First-principles data

r2SCAN gives Mn₃Pd₅ (space group P4/mmm, tetragonal) a Fermi-level density of states of 0.25 per eV per atom.
r2SCAN predicts that CaAgSi₂ (space group Pnma, orthorhombic) has a Fermi-level density of states of 0.28 per eV per atom.
r2SCAN gives V₂Pt₉Au (space group P4/mmm, tetragonal) a Fermi-level density of states of 0.92 per eV per atom.
r2SCAN predicts that Ca₄Cu₅Si₃ (space group Cm, monoclinic) has a Fermi-level density of states of 0.29 per eV per atom.
r2SCAN predicts that Co12Pt17 (space group I-43m) has a Fermi-level density of states of 0.71 per eV per atom.
r2SCAN predicts that Mn₂C (space group Pbcn, orthorhombic) has a Fermi-level density of states of 0.52 per eV per atom.
r2SCAN predicts that Sr2Pd15Au2 (space group R-3m) has a Fermi-level density of states of 1.04 per eV per atom.
r2SCAN+U gives Fe₂RhO₆ (space group P4₂/mnm, tetragonal) a Fermi-level density of states of 0.19 per eV per atom.
r2SCAN gives YAl2Ge (space group P4/mmm) a Fermi-level density of states of 0.33 per eV per atom.
r2SCAN gives Sr2CuAu4Zn3 (space group P-4m2) a Fermi-level density of states of 0.43 per eV per atom.
r2SCAN+rVV10 gives NiSnBi (space group R3̄m, rhombohedral) a Fermi-level density of states of 0.32 per eV per atom.
r2SCAN predicts that Mg4PdZn2 (space group R-3m) has a Fermi-level density of states of 0.31 per eV per atom.
r2SCAN predicts that Li3Rh2Ga3 (space group R3m) has a Fermi-level density of states of 0.34 per eV per atom.
r2SCAN gives HfZrPt6 (space group P4/mmm) a Fermi-level density of states of 0.062 per eV per atom.
r2SCAN gives SrPd₅Sb₃ (space group Cmcm, orthorhombic) a Fermi-level density of states of 0.40 per eV per atom.
r2SCAN gives Cr2VTe4 (space group Cm) a Fermi-level density of states of 0.39 per eV per atom.
r2SCAN gives SrIrZn (space group Imma) a Fermi-level density of states of 0.56 per eV per atom.
r2SCAN predicts that V8CrMn2 (space group C2/m) has a Fermi-level density of states of 1.06 per eV per atom.
r2SCAN predicts that RhPdSn₆ (space group C2/m, monoclinic) has a Fermi-level density of states of 0.27 per eV per atom.
r2SCAN gives Ni₂PdS₄ (space group Fd3̄m, cubic) a Fermi-level density of states of 0.45 per eV per atom.
r2SCAN gives Ca2InBiN (space group P4/mmm) a Fermi-level density of states of 0.16 per eV per atom.
r2SCAN predicts that CrFeCo₁₄ (space group P4/mmm, tetragonal) has a Fermi-level density of states of 0.65 per eV per atom.
r2SCAN gives ZnGa2Sn2 (space group P4/mbm) a Fermi-level density of states of 0.41 per eV per atom.
r2SCAN gives Ag4Zn8Ge (space group Pmm2) a Fermi-level density of states of 0.28 per eV per atom.